Q: What does r2SCAN meta-GGA give for La₂Ru₂Ga₂C in C2/m, monoclinic?
A: The bare conduction-electron plasma energy Ep is 2.94 eV, the minimum principal-axis bare plasma energy ħω_p,min is 2.20 eV, the lowest plasmon energy is 13.74 eV, the solar absorptance αs (opaque) is 51 %, the daylight transmittance of a 10 nm film is 26 % and the hyperbolic spectral bandwidth Δ(ħω) is 0.00 eV.